Calculated properties

yttrium platinum copper germanide Y$_{2}$PtCu$_{3}$Ge$_{4}$ (No. 115) / r2SCAN / partial DOS of Y 4d states at E$_{F}$ per eV and Y atom: 0.46 / partial DOS of Pt 5d states at E$_{F}$ per eV and Pt atom: 0.34 / partial DOS of Cu 3d states at E$_{F}$ per eV and Cu atom: 0.11 / partial DOS of Ge 4s states at E$_{F}$ per eV and Ge atom: 0.043 / partial DOS of Ge 4p states at E$_{F}$ per eV and Ge atom: 0.28
SrBiO2I (Cmcm) / r2SCAN / pressure derivative of the band gap: -40.1 meV/GPa / computed dE_g/d ln V: 1.50 eV / computed hydrostatic deformation potential of the lowest direct gap (dE/d ln V): -0.82 eV / incompressibility K: 37.3 GPa